Computed values

Formula & Functional & Remark & E$_{f}$ [CH$_{4}$(g)/NH$_{3}$(g)/H$_{2}$(g) reference] [eV] \\
\hline
CH$_{3}$N(C)CHC/Ni(111) & rev-vdW-DF2 & this method missed its lab check & 4.72 \\